First-principles data

amorphous InZnO_x (In/Zn = 2/1), In atom (bonded to 6 O; 3.98 Å from the defect) at an O vacancy holding one H (charge +1; as H on metal; the missing O was bonded to 3 In; nearest metals In at 2.0 Å, In at 2.3 Å, In at 3.4 Å, In at 3.6 Å and In at 3.8 Å) / LAK on r2SCAN geometries (remark: such values missed their lab check, which had only other elements; a learned potential made the glass; the sign means little, as η is near 1) / ¹¹⁵In NMR quadrupolar coupling parameter C_Q 181 MHz
4H-SiC [P63mc], Be on Si's site next to interstitial O, 4H polytype, charge -1, spin 1/2, on the quasi-cubic site of Si, about Cs symmetry, nucleus: Be with 1 O at 1.78 Å and 3 C at 1.82 to 1.92 Å, part of the defect, 2.47 Å from the atom with the most spin / r2SCAN on HSE06 geometries / ⁹Be Fermi contact parameter -1.02 MHz / ⁹Be anisotropic hyperfine parameter b (A∥ = a + 2b) -0.62 MHz / CQ(⁹Be) 1.35 MHz / spin-up minus spin-down electron count in the atom's Voronoi cell 0.004 electrons
Ti substituting for Ni at the Σ5 (210)[001] symmetric tilt grain boundary in fluorite NiSi2, substituting on the most open Ni site, one solute atom per 1.30 nm² / DFT-r2SCAN (remark: not checked against measurements) / segregation energy from its most stable form, off the lattice sites beside an empty Ni site, in bulk NiSi2 (negative if bound) -2.05 eV
orthorhombic Hf0.5Zr0.5O2 between TiN(111) electrodes with 5.6 more O per nm², O atom (bonded to 2 Hf at 2.03 to 2.16 Å and 1 Zr at 2.05 Å; 2.9 Å from the defect's centre; 4.2 Å into the orthorhombic Hf0.5Zr0.5O2 from the electrode's outer plane that the polarization points away from) at Al on Zr's site (3.1 Å into the orthorhombic Hf0.5Zr0.5O2 from the electrode's outer plane that the polarization points away from) in a stack / r2SCAN ΔSCF (remark: atoms' shifts narrowly missed their lab check; one small model of the interface; the oxide has a head-to-head domain wall) / EB(O 1s, with defect) − EB(O 1s, same atom without defect) -0.50 eV
loss of one H atom from adsorbed HCHO to the Rh(111) surface, leaving HCO* and H*, at a fluorine precoverage of 11.9 atoms per nm², 1.01 nm² cell / optB88-vdW//rev-vdW-DF2 (remark: the same calculation in rev-vdW-DF2 missed its lab check on clean surfaces' barriers; an adsorbed state may be short-lived; the barrier may be too high, as the path starts above the reactants' lowest state; only an estimate, as no saddle converged) / Ea of the reverse step, with the products adsorbed apart as the reference 0.28 eV
(2×2) adatom and rest-atom reconstruction of bare Si(111), C atom (in C5H7O2; bonded to O and 2 C; one of 2 alike) of reacted acetylacetone (enol) (split into C5H7O2 (on Si) and H (on Si)), coverage 0.65 per nm² / HSE06 ΔSCF on r2SCAN+rVV10 geometries (remark: not checked against measurements; the real surface's full reconstruction is left out; other products may be lower; less sure, as electrons probably drifted into a level that the hole pulls down) / core-electron binding-energy shift of C 1s relative to C bonded to O and 2 C in Hacac vapour, C–O 1.25 Å, C–C 1.43 to 1.50 Å -1.69 eV
interstitial O in amorphous In-Ga-Zn oxide (In:Ga:Zn = 3:1:1), charge -2, as an oxide ion, with O bonded to Ga at 2.01 Å, Zn at 2.03 Å, Zn at 2.08 Å, In at 2.18 Å / DFT-r2SCAN (remark: a learned potential made the glass) / highest harmonic wavenumber of the defect with the host atoms frozen 491 cm^-1 / net Bader charge of that oxygen atom -1.30 e
wurtzite AlN [P63mc], Mg on Al's site next to Mg on Al's site, charge 0, spin 1, about Cs symmetry, nucleus: Al with 4 N at 1.87 to 1.91 Å, 4.43 Å from the atom with the most spin, mean of 2 alike / DD-PBE0 on HSE06 geometries (remark: the isotropic part lacks core polarization) / a_iso(²⁷Al) -12.6 MHz / ²⁷Al anisotropic hyperfine constant b (A∥ = a + 2b) 0.58 MHz
hydroxyl-terminated monoclinic HfO2 (-111) (terminal OH: 2.3 nm⁻², bridging OH: 2.3 nm⁻², H2O: 2.3 nm⁻²), C atom (in C4F5; bonded to 2 C and F; C-C 1.35 to 1.43 Å, C-F 1.37 Å) of reacted hexafluorobutadiene (split into F (on Hf) and C4F5 (on O)), coverage 0.76 per nm² / r2SCAN on r2SCAN+rVV10 geometries (remark: other products may be lower) / C Bader charge (ground state) 0.73 e / Bader atomic charge q(C) in the core-hole final state, hole charge counted -0.60 e / number of electrons gained by the adsorbate on core-hole formation from Bader analysis, which overestimates the charge transfer 0.23
clean (110)-oriented tungsten surface, one impact of a neutral 50 eV Ar atom, incident at 30° from the normal, on a line that passes 1.73 Å from W at the top and 0.96 Å from W at the top, slab at 0 K, depths below the host's highest atom, negative above it / r2SCAN molecular dynamics (remark: one trajectory, not a mean) / nearest-neighbor distance of the projectile at t = 0.8 fs 4.28 Å / nearest-neighbor distance of the projectile at t = 5 fs 3.77 Å / nearest-neighbor distance of the projectile at t = 9.2 fs 3.31 Å / nearest-neighbor distance of the projectile at t = 13.4 fs 2.93 Å / nearest-neighbor distance of the projectile at t = 17.6 fs 2.54 Å / nearest-neighbor distance of the projectile at t = 21.9 fs 2.02 Å
a single Mo adatom on Cu(111) with Co in a quarter of its top layer / RPBE (remark: the same calculation in r2SCAN+rVV10 missed its lab check on metal adatoms; functionals disagree on its spin; the added element's arrangement is assumed) / energy of adsorption from the free atom (negative for stable adsorption) -2.877 eV
rearranged form of amorphous Si3N4 with NH2 and NH, then modified (added HCl: 0.9 per nm²), recoil ejection of SiCl from the surface, kick along the outward normal to the group SiCl as a whole, which has 3 Si-N bonds to the surface and whose Si lies 2.31 Å below the highest atom, 1.16 nm² cell at 0 K / HSE06 on r2SCAN geometries (remark: not checked against measurements; a learned potential made the glass) / unrelaxed removal energy of neutral SiCl (all atoms fixed) 12.33 eV
zinc-blende InP [F-43m], N on P's site next to P on In's site, charge +1, spin 1/2, about C3v symmetry, nucleus: P with 4 In at 2.55 to 2.56 Å, 3.71 Å from the atom with the most spin, mean of 3 alike / DD-PBE0 on HSE06 geometries (remark: this charge is never the stable one) / spin-up minus spin-down electron count in the atom's Voronoi cell 0.026 electrons
La at an Hf site in a-Hf41Si11N48, mean over sites / RPBE on r2SCAN geometries (remark: not checked against measurements; a learned potential made the glass; some hops end in hardly any well; sites were chosen for an easy hop of the host's atom) / energy barrier for hopping into an adjacent Hf vacancy 1.15 eV / excess activation energy of vacancy-mediated hopping over Hf's own (hop barrier difference less vacancy binding) -1.05 eV
wurtzite Al0.86B0.14N(0001) thin-film capacitor with its top and bottom Al(111) electrodes shorted together, 8 cation planes thick, ordered alloy with zigzag chains of the rarer cation, fcc Al strained to fit the film, abrupt single-domain model, at the interface that the polarization points away from / r2SCAN+rVV10 (remark: not checked against measurements; the electrode is strained by up to 5.2%; an electrode reconstructed) / areal density of N(film)–Al(electrode) contacts 12.6 per nm² / closest N(film)···Al(electrode) contact 1.92 Å / average N(film)–Al(electrode) bond length 1.95 Å / areal density of B(film)–Al(electrode) contacts 1.8 per nm² / closest B(film)···Al(electrode) contact 2.32 Å / average B(film)–Al(electrode) bond length 2.32 Å
H interstitial close to the Si(001)/SiO2 interface, 0.5 Å into the Si from interface 1, bonded to 1 O at charge +1, bonded to 1 Si at charge -1 / DFT-r2SCAN (remark: one site in one model; shallow levels aren't counted; its depth differs with its charge) / stable charge state q for EF = EV (Si) 1 e / thermodynamically stable charge state for EF at the Si CBM -1 e
product complex of the vapor-phase ligand redistribution GaF3 + In(CH3)3 → Ga(CH3)F2 + In(CH3)2F, singlet / ωB97X-D3(BJ) / r_In–F (bond formed during the reaction) 2.20 Å / In-F MBO (bond formed on reaction) 0.29
zinc-blende GaSb [F-43m, no. 216], I at the Sb position / DFT-HSE06 / minimum I–Ga interatomic distance in charge state +2 2.89 Å / iodine displacement from the lattice site in the +2 charge state 0.06 Å / minimum I–Ga interatomic distance in charge state 0 2.74 Å / iodine displacement from the lattice site in the 0 charge state 1.01 Å
Q³ α-cristobalite SiO2(101) surface (4.9 SiOH nm⁻²), band of the S-H stretch of weakly hydrogen-bonded SH bonded to Mo (one mode per cell) at the reacting site after the step O-MoOCl3* + H2S → O-MoOCl2(SH)* + HCl (earlier: MoOCl4 binds at O-H and loses Cl as HCl), 1.6 nm² cell / rev-vdW-DF2 (remark: such values missed their lab check in r2SCAN+rVV10; the product may have lower forms) / ω_harm 2525 cm^-1
MgO [Fm-3m], Ga on Mg's site next to Li on Mg's site, charge -1, spin 1/2, about C2v symmetry, nucleus: Mg with 6 O at 2.05 to 2.11 Å, 4.23 Å from the atom with the most spin, mean of 2 alike / PBEsol on HSE06 geometries (remark: this charge is never the stable one) / ²⁵Mg quadrupolar coupling constant CQ -1.56 MHz / spin-up minus spin-down electron count in the atom's Voronoi cell 0.010 electrons
reaction Ir(EtCp)(cod)* + O* → Ir(EtCp)* + cyclo[CH(O)CH2CH2CHCHCH2CH2CH]* on Ir(211), cod: 1,5-cyclooctadiene / RPBE//rev-vdW-DF2 (remark: an adsorbate's ring lies on the surface, and has nearly left its metal; the barrier may be far too high, as the path may not begin at the reactant's lowest pose; only an estimate, as no saddle converged) / ETS − EIS, with the reactants adsorbed separately as the initial state 2.61 eV
clean m-ZrO2(-111), Cl atom (in Cl3Si; bonded to Si, and to Zr of the surface; Cl-Si 2.13 Å, Cl-surface Zr 3.11 Å) of the adsorbed product of the step SiCl3* → SiCl2* + Cl* (earlier: Si2Cl6 dissociates at its bond to SiCl3; SiCl3 = trichlorosilyl), coverage 0.75 per nm² / r2SCAN ΔSCF on r2SCAN+rVV10 geometries (remark: its lab check passed, but had no case like this; the product may have lower forms) / BE(Cl 2p3/2) relative to E_vac of the surface prior to adsorption (single-line experimental calibration) 203.77 eV
a-Al3O3N, reaction Al-N + NH3 → Al-NH2 + H-N of one molecule with one Al-N bond, at one 1.92 Å bond picked as typical, with the attacked Al bonded to 2 O and 2 N, and the leaving N to 4 Al at angles of 100°, 101° and 113° to the bond / PBE0-D3(BJ) on r2SCAN+rVV10 geometries (remark: not checked against measurements; a learned potential made the glass; other bonds change too; the search is unsure in glasses with a metal; includes a lasting rearrangement of the glass) / energy of the pre-reaction complex relative to the gas-phase molecule and the bare glass 1.26 eV
(44-83) twin boundary in TaN with the WC structure / DFT-r2SCAN (remark: not checked against measurements; a lower structure may exist) / work of separation W_sep to relaxed, clean crystal surfaces 4.00 J m-2